Task: estimate the PBEsol on HSE06 geometries result for the point defect Ta_i in baddeleyite-type hafnium(IV) oxide (charge -2, spin 1/2, about C1 symmetry, nucleus: Hf with 7 O at 2.09 to 2.26 Å, 2.86 Å from the atom with the most spin) (remark: hardly checked against measurements for such a metal; this charge is never the stable one; the orbital term is left out, and may be large; the isotropic part lacks core polarization).
Answer: A_iso(¹⁷⁷Hf) -9.91 MHz and dipolar ¹⁷⁷Hf hyperfine coupling constant T (A∥ = a_iso + 2T) -2.00 MHz